Simulation summary

orthorhombic FeV2O5 [Cmcm, #63]
functional: r²SCAN+U
energy above hull (E_hull): 25 meV atom⁻¹
mass density: 4.41 g/cm³

triclinic C32H22O2 [P-1, #2]
functional: r²SCAN+rVV10
C 2p orbital occupancy per atom: 2.7
DOS-weighted average of E − E_VBM over occupied C 2p states: -5.50 eV
H 1s orbital occupancy per atom: 0.7
DOS-weighted average of E − E_VBM over occupied H 1s states: -6.58 eV
O 2p orbital occupancy per atom: 4.5
DOS-weighted average of E − E_VBM over occupied O 2p states: -4.64 eV

triclinic Na3LiMo2O6 [P-1, #2]
functional: r²SCAN+U
magnetic moment: 0.00 Bohr magnetons per atom

monoclinic K2Ag2NpS4 [C2/m, #12]
functional: r²SCAN shifted to the HSE06 gap
refractive index at 589 nm approximately along c*: 2.34
real part of the refractive index for E ∥ b at 589 nm: 2.59
refractive index at 589 nm for light polarized at 10° to a: 2.91

orthorhombic Pd3AuSn2 [Pmc21, #26], 119Sn Mössbauer spectrum
functional: DFT-r2SCAN
⟨δ⟩ relative to CaSnO3 or SnO2: 1.62 mm/s

α-BaAlF5
functional: DFT-r2SCAN
C44: 27.1 GPa
C55: 26.2 GPa
C66: 45.3 GPa

KLi2AsSe4 [I-42m]
functional: r²SCAN+rVV10
average Bader volume of K: 20.3 Å^3
average Bader volume of Li: 4.2 Å^3
average Bader volume of As: 17.2 Å^3
average Bader volume of Se: 39.0 Å^3

Sn3AsSe6 [P21/m]
functional: r²SCAN+rVV10
Sn 5s orbital occupancy per atom: 1.6
normalized first moment of the occupied Sn 5s projected density of states about E_F: -6.94 eV
Sn 5p orbital occupancy per atom: 1.9
As 4s orbital occupancy per atom: 1.9
normalized first moment of the occupied As 4s projected density of states about E_F: -10.70 eV
As 4p orbital occupancy per atom: 2.7

triclinic Ni2Pd13 [P-1, #2]
functional: DFT-r2SCAN
nearest-neighbour bond length d(Ni–Pd): 2.64 Å
d_NN(Pd–Pd): 2.68 Å

monoclinic C12H8Br2N2O2Ru [Pc, #7]
functional: r²SCAN+rVV10
N 2p orbital occupancy per atom: 3.4
DOS-weighted average of E − E_VBM over occupied N 2p states: -5.25 eV
H 1s orbital occupancy per atom: 0.7
DOS-weighted average of E − E_VBM over occupied H 1s states: -6.23 eV
Ru 4d orbital occupancy per atom: 6.8
DOS-weighted average of E − E_VBM over occupied Ru 4d states: -2.72 eV

monoclinic NaCuMgS2 [P2/c, #13]
functional: DFT-r2SCAN
calculated E_g: 2.76 eV

tetragonal ScPd3Al2 [P4/mmm, #123]
functional: DFT-r2SCAN
mean Bader effective charge Q_B of Sc: 1.55 e
mean Bader effective charge Q_B of Pd: -1.73 e
mean Bader effective charge Q_B of Al: 1.81 e

orthorhombic Sc3RuGaAl2Ge2 [Amm2, #38]
functional: DFT-r2SCAN
reflectance at a wavelength of 450 nm: 52 %
reflectance at a wavelength of 550 nm: 45 %
reflectance at a wavelength of 633 nm: 49 %
reflectance at a wavelength of 650 nm: 49 %

orthorhombic Sm2TiO5
functional: DFT-HSE06
remark: 4f levels left out
calculated smallest valence-to-conduction band separation at the same k-point: 5.28 eV
observed: Sm2TiO5 (Pnma): optical gap 4.7 eV (film, 298 K, oxidised Sm/TiO2 bilayer on quartz, Tauc plot)

cubic perovskite CsYbF3
functional: DFT-r2SCAN
interband absorption onset energy: 1.89 eV
solar absorptance of an opaque sample: 92 %
visible light transmittance of a 10 nm film: 84 %
average imaginary part of the interband relative permittivity (800–2500 nm): 0.15

tetragonal Ti5WGa4 [P4/mmm, #123]
functional: DFT-r2SCAN
average imaginary part of the interband relative permittivity (800–2500 nm): 36

tetragonal Mg3ZrAg2 [P4/mmm, #123]
functional: DFT-r2SCAN
average Bader volume of Mg: 7.2 Å^3
average Bader volume of Zr: 35.0 Å^3
average Bader volume of Ag: 30.4 Å^3

trigonal Cs3KCd2F9 [P-3m1, #164]
functional: DFT-r2SCAN
nearest-neighbour bond length d(Cd–F): 2.14 Å
nearest-neighbour bond length d(K–F): 2.51 Å
nearest-neighbour bond length d(Cs–F): 3.16 Å

tetragonal Ce2Mg17Ru4 [I-42m, #121]
functional: DFT-r2SCAN
ruthenium electric field gradient (V_zz): 15.7 ×10²¹ V/m²
η_Q(Ru): 0.08
magnitude of C_Q(Ru): 175 MHz
frequency of the uppermost Ru NQR line: 52.4 MHz

K2NaGaSb2 [Ibam]
functional: r²SCAN+rVV10
potassium electric field gradient (V_zz): -1.28 ×10²¹ V/m²
η_Q(K): 0.31
magnitude of C_Q(K): 1.87 MHz
frequency of the uppermost K NQR line: 0.949 MHz
sodium electric field gradient (V_zz): 0.74 ×10²¹ V/m²
η_Q(Na): 0.23

cubic LaAu5 [F-43m, #216]
functional: DFT-r2SCAN
La 5d orbital occupancy per atom: 2.3
normalized first moment of the occupied La 5d projected density of states about E_F: -3.36 eV
La 4f orbital occupancy per atom: 0.2
normalized first moment of the occupied La 4f projected density of states about E_F: -2.86 eV
Au 5d orbital occupancy per atom: 9.7
normalized first moment of the occupied Au 5d projected density of states about E_F: -4.67 eV

orthorhombic Sr3Pd [Cmcm, #63]
functional: r²SCAN+rVV10
imaginary part of the interband dielectric function at 0.5 eV: 69
imaginary part of the interband dielectric function at 0.75 eV: 49
imaginary part of the interband dielectric function at 1 eV: 29
imaginary part of the interband dielectric function at 1.25 eV: 19
imaginary part of the interband dielectric function at 1.5 eV: 15
imaginary part of the interband dielectric function at 2 eV: 6.9

hexagonal K2PaF6 [P-62m, #189]
functional: DFT-r2SCAN
calculated E_g: 0.84 eV

tetragonal HfS [I41md, #109]
functional: DFT-r2SCAN
mean Bader effective charge Q_B of Hf: 1.45 e
mean Bader effective charge Q_B of S: -1.45 e

trigonal Cs3Na(CO3)2 [P-3m1, #164]
functional: DFT-r2SCAN
ab-plane hole mass: 6.9 m₀

monoclinic SrS3O9 [P21, #4]
functional: DFT-r2SCAN
mean Bader effective charge Q_B of Sr: 1.77 e
mean Bader effective charge Q_B of S: 3.51 e
mean Bader effective charge Q_B of O: -1.37 e

monoclinic K2SrNpBr8 [P2/m, #10]
functional: r²SCAN+rVV10
m(Np): 2.96 μ_B

hexagonal Ca2La3Si3O13 [P63/m, #176]
functional: DFT-r2SCAN
net magnetization: 0.040 T

tetragonal Ti3Zn2Al [P4/mmm, #123]
functional: DFT-r2SCAN
formation energy per atom: -0.33 eV atom⁻¹

monoclinic BaFeN3 [C2/m, #12]
functional: DFT-r2SCAN
plasma energy: 1.32 eV
rms electron group velocity at E_F: 2.57 ×10⁵ m/s
figure of merit ρ_0λ: 75.3 ×10⁻¹⁶ Ω m²
ω_p,min: 0.42 eV
maximum plasma frequency: 2.15 eV
ρ × λ (best axis): 29.8 ×10⁻¹⁶ Ω m²

monoclinic C8H8FNO [Cc, #9]
functional: r²SCAN+rVV10 shifted to the HSE06 gap
zero-frequency electronic refractive index: 1.72
optical permittivity ε_opt: 2.96
index of refraction n for 589 nm light: 1.77
optical anisotropy Δn in the long-wavelength limit: 0.126
Δn(589 nm): 0.129
Abbe number (ν_d): 21

tetragonal Pd2Te [I4/mmm, #139]
functional: DFT-r2SCAN
Pd 4d orbital occupancy per atom: 9.3
normalized first moment of the occupied Pd 4d projected density of states about E_F: -2.78 eV
Te 5s orbital occupancy per atom: 1.8
normalized first moment of the occupied Te 5s projected density of states about E_F: -12.18 eV
Te 5p orbital occupancy per atom: 4.0
normalized first moment of the occupied Te 5p projected density of states about E_F: -4.67 eV